Simulation summary

Calculations on Ni2InSb (P21) with MACE-MPA-0 (machine-learned potential) (remark: doubtful: it relaxed to a cell whose proportions differ from the given one's by over 8%) yield a lowest zone-centre optic mode frequency (negative when imaginary) of 43.10 cm^-1.